Simulation summary

With DFT (r2SCAN), we obtain for Cs₃TaS₄ in I-43m, #217 a net magnetic moment μ of 0.00 μB per atom.

With DFT (r2SCAN), we obtain for Co₃Al₄ in R-3m, #166 a theoretical density of 5.32 g/cm3, a cohesive energy per atom of 4.47 eV/atom and a DOS(E_F) of 0.664 per eV per atom.

With hybrid DFT (HSE06), we obtain for Ag₂P₃ in C2/m, #12 a calculated band gap E_g of 1.02 eV.

Calculations on AgAuF₅ in P2/c, #13 with DFT (r2SCAN) yield a net magnetic moment μ of 0.00 μB per atom.

Calculations on BaNiO₂ in Ima2, #46 with r2SCAN+U yield a theoretical density of 5.66 g/cm3 and a signed distance to the hull of all other phases (positive above) of 180 meV/atom.

Calculations on NiZnGe in P4/mbm, #127 with DFT (r2SCAN) yield a theoretical density of 7.67 g/cm3, a signed distance to the hull of all other phases (positive above) of 27 meV/atom, a cohesive energy per atom of 3.52 eV/atom and a DOS(E_F) of 0.32 per eV per atom.

Calculations on Zr₆TcSb₂ in P-62m, #189 with DFT (r2SCAN) yield a largest local moment of 0.11 Bohr magnetons, a magnetization of 0.03 T, an absolute value of the spin polarization at E_F of 34 % and a min(E_non-FM) − E_FM of 7 meV per magnetic atom.

With r2SCAN+rVV10, we obtain for K₂ThCl₆ in P2₁/c, #14 a calculated band gap E_g of 5.32 eV.

With derived from G₀W₀@HSE06, we obtain for K₂PdClF₃ in Amm2, #38 a G₀W₀ quasiparticle gap opening relative to HSE06 of 2.13 eV.

With DFT-PBE, we obtain for Tb2PtAuZn2 in Pmc21 a theoretical density of 11.46 g/cm3, a signed distance to the hull of all other phases (positive above) of 2 meV/atom and a DOS(E_F) of 0.52 per eV per atom.

Calculations on LiLa2FeO6 in I4/m with DFT-PBE yield an average volume per atom of 11.4 A^3/atom.

With DFT (r2SCAN), we obtain for Sm₂Pt₂Ag in P4/mbm, #127 (element: H) (remark: 4f levels left out) an average binding energy E_b of H in the voids of the host lattice of 0.12 eV/atom, a relative volume change on filling with hydrogen of 6.2 %, an incorporated H content x (atoms/f.u.) of 2, an energy above the convex hull of competing phases when fully loaded with hydrogen of 88 meV/atom and a volume increase per H atom of 3.5 Å3.